Computed values

r2SCAN meta-GGA gives MnGe2 (space group I4/mcm) a modulus of rigidity (G) of 66 GPa and an elastic modulus (E) of 158 GPa.

r2SCAN meta-GGA predicts that Mg5Pd10Si16 (space group F-43m) has a modulus of rigidity (G) of 66 GPa and an elastic modulus (E) of 168 GPa.

r²SCAN+rVV10 gives Cu2MgSiSe4 (space group Pmn21) a modulus of rigidity (G) of 25 GPa and an elastic modulus (E) of 67 GPa.

r2SCAN meta-GGA predicts that Ti3Ge (space group I-4) has a modulus of rigidity (G) of 64 GPa and an elastic modulus (E) of 165 GPa.

r²SCAN+rVV10 predicts that Ta5B6 (space group Cmmm) has a modulus of rigidity (G) of 233 GPa and an elastic modulus (E) of 558 GPa.

r²SCAN+U predicts that K2Fe4O7 (space group P-31m) has a modulus of rigidity (G) of 59 GPa and an elastic modulus (E) of 153 GPa.

r2SCAN meta-GGA gives YMgIn (space group P-62m) a modulus of rigidity (G) of 45 GPa and an elastic modulus (E) of 107 GPa.

r²SCAN+D4 gives Nb2PS10 (space group P2_12_12) a modulus of rigidity (G) of 11 GPa and an elastic modulus (E) of 26 GPa.

r2SCAN meta-GGA predicts that Dy2Ni3Ga5 (space group Ibam) has a modulus of rigidity (G) of 54 GPa and an elastic modulus (E) of 141 GPa.

DFT (PBEsol) gives Li2Sr2Ge3 (space group Cmcm) a modulus of rigidity (G) of 29 GPa and an elastic modulus (E) of 70 GPa.

r²SCAN+U gives LiFeF3 (space group Cmc2_1) a modulus of rigidity (G) of 27 GPa and an elastic modulus (E) of 72 GPa.

r2SCAN meta-GGA predicts that disodium cyanamide (space group C2/m) has a modulus of rigidity (G) of 24 GPa and an elastic modulus (E) of 62 GPa.

r2SCAN meta-GGA predicts that ordered Ge0.25Si0.75O2 (space group P3_221) has a modulus of rigidity (G) of 39 GPa and an elastic modulus (E) of 90 GPa.

r2SCAN meta-GGA predicts that SrRh5As2 (space group Immm) has a modulus of rigidity (G) of 64 GPa and an elastic modulus (E) of 170 GPa.

r2SCAN meta-GGA gives Sr2AuN (space group Cmcm) a modulus of rigidity (G) of 25 GPa and an elastic modulus (E) of 64 GPa.

r²SCAN+U gives cadmium orthovanadate (space group C2/m) a modulus of rigidity (G) of 40 GPa and an elastic modulus (E) of 107 GPa.

r2SCAN meta-GGA gives RuTa2O7F (space group Cmmm) a modulus of rigidity (G) of 123 GPa and an elastic modulus (E) of 314 GPa.

r²SCAN+rVV10 gives Cu2ZnSiTeS3 (space group Cm) a modulus of rigidity (G) of 34 GPa and an elastic modulus (E) of 90 GPa.

r²SCAN+rVV10 gives ZnSc2S4 (space group Fd-3m) a modulus of rigidity (G) of 37 GPa and an elastic modulus (E) of 96 GPa.

r2SCAN meta-GGA gives Ni4P3S5 (space group R3) a modulus of rigidity (G) of 68 GPa and an elastic modulus (E) of 169 GPa.

r2SCAN meta-GGA gives Ni3RhZn4 (space group Pmmm) a modulus of rigidity (G) of 72 GPa and an elastic modulus (E) of 190 GPa.

r²SCAN+rVV10 predicts that Mg2Al2S5 (space group P-3m1) has a modulus of rigidity (G) of 27 GPa and an elastic modulus (E) of 67 GPa.

r2SCAN meta-GGA predicts that MgB2C2 (space group Pnnm) has a modulus of rigidity (G) of 127 GPa and an elastic modulus (E) of 296 GPa.

r2SCAN meta-GGA gives AgNiF6 (space group P-1) a modulus of rigidity (G) of 19 GPa and an elastic modulus (E) of 50 GPa.

r²SCAN+rVV10 gives LiZr2Sb3 (space group P-4m2) a modulus of rigidity (G) of 41 GPa and an elastic modulus (E) of 106 GPa.

r²SCAN+rVV10 gives SrPd6Sn4 (space group P-6m2) a modulus of rigidity (G) of 25 GPa and an elastic modulus (E) of 71 GPa.

r2SCAN meta-GGA gives TaV2C (space group Cmcm) a modulus of rigidity (G) of 104 GPa and an elastic modulus (E) of 270 GPa.

r²SCAN+rVV10 predicts that barite (barium sulfate) has a modulus of rigidity (G) of 23 GPa and an elastic modulus (E) of 61 GPa. In experiments on it, the shear modulus is 22.8 GPa (barite, isotropic polycrystal average) and the Young's modulus is 57.8 GPa (barite, polycrystal, natural massive barite).

r²SCAN+rVV10 predicts that Pr2Tb3Ga4 (space group P2_1/c) has a modulus of rigidity (G) of 34 GPa and an elastic modulus (E) of 86 GPa.

r2SCAN meta-GGA predicts that tetraarsenic triselenide (space group Pnma) has a modulus of rigidity (G) of 3 GPa and an elastic modulus (E) of 9 GPa.

r2SCAN meta-GGA gives Sr2Ca(BO3)2 (space group C2/m) a modulus of rigidity (G) of 44 GPa and an elastic modulus (E) of 116 GPa.

r2SCAN meta-GGA predicts that Mg2IrAl (space group F-43m) has a modulus of rigidity (G) of 43 GPa and an elastic modulus (E) of 114 GPa.